Computed values

Σ13(134) Cu GB with V_Cu (loose site, 2× cell) | PET-MAD (a learned potential) | average segregation energy per defect -0.0162 eV | specific grain-boundary energy 1.20 J/m^2 | GB expansion eGB 0.429 Å
a Σ11(113) grain boundary in Rh with Si in hole 1 | PET-MAD (a learned potential, grain ang: 18, relaxed ang: 13) | average segregation energy per defect -0.52 eV | specific grain-boundary energy -0.269 J/m^2 | GB expansion eGB 1.00 Å